First-principles data

PtMoS4 in P2/m | vdW-DF-cx | volume: 18.2 Å³ per atom
Mn3Fe3O8 in R-3m | DFT (PBE) (remark: not the ground state) | volume: 11.1 Å³ per atom
hexagonal Sn2CuCo in P-6m2, No. 187, -2% uniaxial strain along [11-20] | PET-MAD-S 1.6 (machine-learned potential) | volume: 17.5 Å³ per atom
monoclinic In3PAsBi in Pm, No. 6, -1.6% biaxial strain in the (001) plane | SevenNet-0 (machine-learned potential) | volume: 31.2 Å³ per atom